Calculated properties

Ba1 F1 Na1 Se1 in No. 129, at the lattice parameters of NaBaTeF by r2SCAN+D3(BJ)-ATM => frequency of the lowest Γ-point optical mode (negative values denote imaginary frequencies) 30.92 cm^-1, average electronic part of the relative permittivity 3.666, directionally averaged long-wavelength refractive index 1.915, Δn (n_e − n_o) -0.082
Pb1 Pt2 Si1 Ti2 in No. 115 by DFT (PBEsol) => hole conductivity effective mass (directional harmonic mean) 0.651 m_0, arithmetic mean of the Voigt and Reuss shear moduli 59.71 GPa, Hill Young's modulus E_H 159.0 GPa, elastic tensor component C11 246.8 GPa, elastic tensor component C12 98.77 GPa